First-principles data

aqueous [Ga(H2PO4)(OH)(H2O)4]⁺ (octahedral, singlet, ligand bound by 1 phosphoryl O, protonated at phosphoryl O ×2; ligand, in any protonation state: phosphate) was studied in B3LYP-D4/C-PCM with no outer waters, where its bond length from Ga to the ligand's phosphoryl O equals 1.938 Å, its Ga–O(hydroxide) bond distance equals 1.854 angstrom, its shortest Ga–O(water) distance equals 2.041 angstrom and its Ga–H2O bond length (max) equals 2.080 angstrom.